Measurements on SrPt2 (Fd-3m) find a band gap of 0 eV (C15, a metal, no gap). Calculations on cubic Laves phase SrPt₂ with WC yield a computed band gap of 0.00 eV. Calculations on monoclinic InAlGa₂PAs₃ in No. 6 with PBE+D3(BJ) yield a computed band gap of 0.64 eV. Calculations on a monoclinic VMoGe₄(010) slab in No. 11 (5.2 Å slab) with GGA-PBE yield a computed band gap of 0.00 eV. Calculations on an isolated sheet of PtSSe with GLLB-SC yield a computed band gap of 2.38 eV. Calculations on an orthorhombic barium hydride(100) slab in No. 62 (6.6 Å slab) with vdW-DF-cx yield a computed band gap of 2.81 eV. Calculations on monoclinic In₂Ga₂MgCdO₈ in No. 6 with PBE0@PBE yield a computed band gap of 3.54 eV. Calculations on a tetragonal RuIn₃(001) slab in No. 136 (3.7 Å slab) with GGA-PBE yield a computed band gap of 0.00 eV. In experiments on bulk Ru (hexagonal, P63/mmc), the band gap is 0 eV (a metal, no gap). With LDA, we obtain for a ruthenium metal(101̄0) slab (7.0 Å slab) a computed band gap of 0.00 eV. Calculations on a rhombohedral RuRh(112̄0) slab in No. 166 (4.0 Å slab) with GGA-PBEsol yield a computed band gap of 0.00 eV. Calculations on orthorhombic VSi in No. 38 with GGA-PBE yield a computed band gap of 0.00 eV. With HSE06@PBE, we obtain for orthorhombic LiH₂N in No. 70 a computed band gap of 4.76 eV. Calculations on a cubic cobalt mononitride(110) slab in No. 216 (9.0 Å slab) with vdW-DF-cx yield a computed band gap of 0.00 eV.